Q: What does r2SCAN+rVV10 give for a-Se68Sb25Ge7 (remark: a learned potential made the glass; this method failed its lab check; its conductivities tend to be low)?
A: The Allen-Feldman thermal conductivity at 100 K is 0.136 W/(m K), the Allen-Feldman thermal conductivity at 150 K is 0.144 W/(m K), the Allen-Feldman thermal conductivity at 200 K is 0.147 W/(m K), the Allen-Feldman thermal conductivity at 250 K is 0.148 W/(m K), the Allen-Feldman thermal conductivity at 400 K is 0.150 W/(m K) and the Allen-Feldman thermal conductivity at 500 K is 0.150 W/(m K).

Q: What does r2SCAN+rVV10 give for a-Hf0.56Ti0.44O2 (remark: a learned potential made the glass; this method failed its lab check; its conductivities tend to be low)?
A: The Allen-Feldman thermal conductivity at 600 K is 1.07 W/(m K).

Task: estimate the r2SCAN+rVV10 result for a-La2O3-HfO2 (39.9 mol% La2O3, balance HfO2) (remark: a learned potential made the glass; this method failed its lab check; its conductivities tend to be low).
Answer: Allen-Feldman thermal conductivity at 600 K 0.847 W/(m K)

Task: estimate the r2SCAN+rVV10 result for a-Si0.68Ca0.32O0.61N0.71 (remark: a learned potential made the glass; this method failed its lab check; its conductivities tend to be low).
Answer: Allen-Feldman thermal conductivity at 600 K 1.18 W/(m K)

Q: What does r2SCAN+rVV10 give for a-TiO2-Ta2O5-Nb2O5 (24.1 mol% Ta2O5 and 21.9 mol% Nb2O5, balance TiO2) (remark: a learned potential made the glass; this method failed its lab check; its conductivities tend to be low)?
A: The Allen-Feldman thermal conductivity at 600 K is 0.953 W/(m K).

Q: What does r2SCAN+rVV10 give for amorphous B46Si31Zr23 oxide (remark: a learned potential made the glass; this method failed its lab check; its conductivities tend to be low)?
A: The Allen-Feldman thermal conductivity at 600 K is 0.776 W/(m K).

Q: What does r2SCAN+rVV10 give for a-Ge46Se37Si17 (remark: a learned potential made the glass; this method failed its lab check; its conductivities tend to be low)?
A: The Allen-Feldman thermal conductivity at 600 K is 0.237 W/(m K).

Task: estimate the r2SCAN+rVV10 result for amorphous Sb20Te80 (remark: a learned potential made the glass; this method failed its lab check; its conductivities tend to be low).
Answer: Allen-Feldman thermal conductivity at 600 K 0.163 W/(m K)